{"compound": "non-crystalline SiO2 with 4.1 surface OH groups per square nanometer", "system": "reaction O-H* + MoO2Cl2 → O-MoO2Cl* + HCl at a full inhibitor layer of bis(dimethylamino)dimethylsilane (bound by SiMe2(NMe2)2 + H* → SiC4H12N* + C2H7N; 2.1 per nm²), slab cell with a surface area of 1.45 nm²", "method": "optB88-vdW//r2SCAN+rVV10", "remark": "not checked against measurements; one patch of a glass that a learned potential made; the slab has a lower form", "transition-state energy (relative to the separated reactants) [eV]": -0.02, "activation barrier (from the adsorbed state) [eV]": 0.86, "reaction energy (from the separated reactants to the adsorbed products) [eV]": -0.27, "reaction energy (from the separated reactants to the separated products) [eV]": 0.01}
{"compound": "amorphous Al2O3 with 7.2 OH per nm²", "system": "reaction O-H* + GeCl4 → O-GeCl3* + HCl, 1.11 nm² cell", "method": "ωB97M-V//r2SCAN+rVV10", "remark": "r2SCAN+rVV10 missed its lab check on barriers; one patch of a glass that a learned potential made; the slab has a lower form", "transition-state energy (relative to the separated reactants) [eV]": -0.62}
{"compound": "bare Ru(0001) surface", "system": "reaction SiH3(NiPr2) → SiH2(NiPr2)* + H* (SiH3(NiPr2) = (diisopropylamino)silane) at a full inhibitor layer of aniline (bound by aniline → C6H6N* + ½ H2; 1.9 per nm²), slab cell with a surface area of 1.57 nm²", "method": "optB88-vdW//r2SCAN+rVV10", "remark": "not checked against measurements", "transition-state energy (relative to the separated reactants) [eV]": -2.69, "reaction energy (from the separated reactants to the adsorbed products) [eV]": -2.83}
{"compound": "amorphous Si3N4 with 4.3×10¹⁴ cm⁻² NH2 and 4.3×10¹⁴ cm⁻² NH", "system": "reaction N-H* + Ru(EtCp)2 → N-Ru(EtCp)* + EtCpH (Ru(EtCp)2 = bis(ethylcyclopentadienyl)ruthenium) at a full inhibitor layer of methanesulfonic acid (bound by MeSO3H + NH2* → CH3SO3* + NH3; 3.4 per nm²), slab cell with a surface area of 1.16 nm²", "method": "rev-vdW-DF2//r2SCAN+rVV10", "remark": "not checked against measurements; a higher saddle may lie on the way; its edge-sharing tetrahedra may be unusually reactive; one patch of a glass that a learned potential made; the slab has a lower form", "transition-state energy (relative to the separated reactants) [eV]": 3.80, "activation barrier (from the adsorbed state) [eV]": 4.48, "shift of the transition-state energy by the inhibitor (inhibited less uninhibited surface, each at its best site) [eV]": 2.17}
{"compound": "bare W(110) surface", "system": "reaction Mo(PhEt)2 → C16H19Mo* + H* (by C-H scission; Mo(PhEt)2 = bis(ethylbenzene)molybdenum) at a full inhibitor layer of ethanol (bound by EtOH → C2H5O* + ½ H2; 6.7 per nm²), less one molecule per cell,, slab cell with a surface area of 1.48 nm²", "method": "r2SCAN+rVV10", "remark": "not checked against measurements; an unconfirmed saddle; the inhibitors move aside, over an unknown barrier; the reference layer relaxed to a lower form", "transition-state energy (relative to the separated reactants) [eV]": 0.92, "activation barrier (from the adsorbed state) [eV]": 1.44, "shift of the transition-state energy by the inhibitor (inhibited less uninhibited surface, each at its best site) [eV]": 4.83}
{"compound": "bare Cu(111) surface", "system": "reaction Ru(EtCp)2 → C14H17Ru* + H* (by C-H scission; Ru(EtCp)2 = bis(ethylcyclopentadienyl)ruthenium) at a full inhibitor layer of CF3COOH (bound by CF3COOH → C2O2F3* + ½ H2; 6.1 per nm²), less one molecule per cell,, slab cell with a surface area of 1.48 nm²", "method": "rev-vdW-DF2//r2SCAN+rVV10", "remark": "not checked against measurements", "transition-state energy (relative to the separated reactants) [eV]": 0.74, "shift of the transition-state energy by the inhibitor (inhibited less uninhibited surface, each at its best site) [eV]": 0.40, "reaction energy (from the separated reactants to the adsorbed products) [eV]": 0.61}
{"compound": "amorphous HfO2 with 6.7 OH per nm²", "system": "reaction O-[C3H9Si]* + HfCp2Cl2 → O-Hf(C5H5)2Cl* + [C3H9Si]Cl (HfCp2Cl2 = dichlorobis(cyclopentadienyl)hafnium) at a full inhibitor layer of (dimethylamino)trimethylsilane (bound by SiMe3(NMe2) + H* → SiC3H9* + C2H7N; 2.5 per nm²), less one molecule per cell,, 1.19 nm² cell", "method": "rev-vdW-DF2//r2SCAN+rVV10", "remark": "not checked against measurements; one patch of a glass that a learned potential made", "transition-state energy (relative to the separated reactants) [eV]": 1.87, "activation barrier (from the adsorbed state) [eV]": 2.82, "reaction energy (from the separated reactants to the adsorbed products) [eV]": -0.55, "reaction energy (from the separated reactants to the separated products) [eV]": 0.05}
{"compound": "pristine (100) surface of TiN", "system": "reaction MoO2Br2 → MoO2Br2* (between the inhibitors) at a full inhibitor layer of aniline (bound by aniline → C6H6N* + ½ H2; 4.5 per nm²), slab cell with a surface area of 1.78 nm²", "method": "r2SCAN+rVV10", "remark": "not checked against measurements; the top may be a constrained point on the way into the layer", "transition-state energy (relative to the separated reactants) [eV]": 0.41}
{"compound": "bare Mo(110) surface", "system": "reaction Ru(EtCp)2 → C14H17Ru* + H* (by C-H scission; Ru(EtCp)2 = bis(ethylcyclopentadienyl)ruthenium) at a full inhibitor layer of butanal (bound by butanal → C4H7O* + ½ H2; 5.9 per nm²), slab cell with a surface area of 1.54 nm²", "method": "rev-vdW-DF2//r2SCAN+rVV10", "remark": "not checked against measurements; a higher saddle may lie on the way; the inhibitors move aside, over an unknown barrier", "transition-state energy (relative to the separated reactants) [eV]": 2.67, "activation barrier (from the adsorbed state) [eV]": 3.20, "shift of the transition-state energy by the inhibitor (inhibited less uninhibited surface, each at its best site) [eV]": 5.36}